Calculated properties

At the DFT (r2SCAN) level, Ba5Hf3C2O10 [Pmma] shows an E_f of -3.01 eV/atom.

At the DFT (r2SCAN) level, Nd2Si3O9 [P63/mcm] shows an E_f of -3.31 eV/atom.

According to hybrid DFT (HSE06), ScAlO3 [Pnma] has an E_f of -3.44 eV/atom.

At the DFT (r2SCAN) level, Tl4In2Cr3Hf3Se16 [P2] shows an E_f of -0.94 eV/atom.

According to HSE06+D3, LuAlTe3 [C2/m] has an E_f of -0.95 eV/atom.

According to DFT (PBEsol), BeHfN2 [P3m1] has an E_f of -1.35 eV/atom.

At the DFT (r2SCAN) level, W5As [P4/nmm] shows an E_f of 0.05 eV/atom.

At the r2SCAN+rVV10 level, (NH4)2Cd(NH3)2(C2O4)Cl2 [P-1] shows an E_f of -0.78 eV/atom.